Ruddlesden-Popper Sr2TiO4, stress-free | GGA-PBEsol (remark: not checked against measurements) | energy relative to 1 perovskite SrTiO3 + 1 rock-salt SrO -196.2 meV per formula unit